Formula; System; Theory; Net Bader charge on the adsorbate [e]; Work function change on adsorption [eV]; Highest harmonic wavenumber of the adsorbate [cm-1]
atomic Cl adsorbed on Ni/Si-terminated NiSi(111) precovered with 1.3 iPr-amd per nm²; 1.54 nm² cell, iPr-amd: N,N'-diisopropylacetamidinate; rev-vdW-DF2; -0.75; 0.12; 300
RuCp2 adsorbed on Al-terminated RuAl(100) precovered with 6.2 CH3 per nm²; in-plane cell area 1.61 nm²; rev-vdW-DF2; -0.01; -0.75; 3163